First-principles data

r²SCAN+D3(BJ) predicts that SSeSn (space group P3m1) (-1.2% (0001) biaxial strain) has an a-axis length of 3.698 Å, a lattice constant c of 30.70 Å, a volumetric mass density of 5.247 g/cm3, an average distance from each atom to its closest neighbor of 2.620 Å, a shortest Sn–neighbor distance in the first coordination shell of 2.580 Å and a longest Sn–X distance (X = first-shell neighbor) of 2.677 Å.